compound	space group	case	functional	result
Ag3C	P6322, No. 182	same cell size and shape as Pd3C	LDA	density of states within about 0.2 eV of the Fermi level 0.614 states/eV per atom
β-uranium disilicide	-	biaxially strained by +1% in the (10-10) plane	PBEsol	density of states within about 0.2 eV of the Fermi level 1.822 states/eV per atom; mean Fermi velocity 1.724 10⁵ m/s; spin polarisation near the Fermi level 44.55 %; largest spin moment on one atom 1.299 μB; energy relative to the unstrained cell 1.708 meV/atom; mean in-plane stress, positive in tension 1.679 GPa